DFT results

We ran r²SCAN on Nb₃V₂B₆ [Cmmm] and found that its real permittivity ε′ at 633 nm is 1.5 and its dielectric loss factor ε″ at 633 nm wavelength is 22.
When BaPtAs₂ [P2/m] is calculated with r²SCAN+rVV10, the real permittivity ε′ at 633 nm is 3.5 and the dielectric loss factor ε″ at 633 nm wavelength is 18.
When Ca₂Cu₂Al₃ [C2/m] is calculated with r²SCAN, the real permittivity ε′ at 633 nm is -6.4 and the dielectric loss factor ε″ at 633 nm wavelength is 19.
We ran r²SCAN+rVV10 on Cs3AuPo [P63/m] and found that its real permittivity ε′ at 633 nm is 4.3 and its dielectric loss factor ε″ at 633 nm wavelength is 0.67.
When La₂RhIrGa₄ [Amm2] is calculated with r²SCAN, the real permittivity ε′ at 633 nm is -1.1 and the dielectric loss factor ε″ at 633 nm wavelength is 21.
We ran r²SCAN on YMg9Cu3 [C2/m] and found that its real permittivity ε′ at 633 nm is -14 and its dielectric loss factor ε″ at 633 nm wavelength is 19.
We ran r²SCAN+rVV10 on K3AgSe4 [Immm] and found that its real permittivity ε′ at 633 nm is 1.5 and its dielectric loss factor ε″ at 633 nm wavelength is 1.9.
We ran r²SCAN on ScTi₅N₄ [C2/m] and found that its real permittivity ε′ at 633 nm is -1.5 and its dielectric loss factor ε″ at 633 nm wavelength is 19.
We ran r²SCAN on Zr₃NbIn₂ [Cmmm] and found that its real permittivity ε′ at 633 nm is 6.0 and its dielectric loss factor ε″ at 633 nm wavelength is 27.
We ran r²SCAN on Y₂FeGaC [P4/mmm] and found that its real permittivity ε′ at 633 nm is 4.4 and its dielectric loss factor ε″ at 633 nm wavelength is 19.
We ran r²SCAN on La8AgGa2 [C2/m] and found that its real permittivity ε′ at 633 nm is -9.7 and its dielectric loss factor ε″ at 633 nm wavelength is 24.
When Ag₂Zn₂Sn [P4/mbm] is calculated with r²SCAN, the real permittivity ε′ at 633 nm is -30 and the dielectric loss factor ε″ at 633 nm wavelength is 21.
We ran r²SCAN on Ag₂Au₄In [I4/mmm] and found that its real permittivity ε′ at 633 nm is -19 and its dielectric loss factor ε″ at 633 nm wavelength is 8.2.
We ran r²SCAN on Mg₂Hf₃Ag₂ [Cmmm] and found that its real permittivity ε′ at 633 nm is -11 and its dielectric loss factor ε″ at 633 nm wavelength is 31.
When Ta₃Mo₃N₄ [P4mm] is calculated with r²SCAN, the real permittivity ε′ at 633 nm is 4.0 and the dielectric loss factor ε″ at 633 nm wavelength is 18.
We ran r²SCAN on FeCo₂RhN [P4/mmm] and found that its real permittivity ε′ at 633 nm is 5.5 and its dielectric loss factor ε″ at 633 nm wavelength is 20.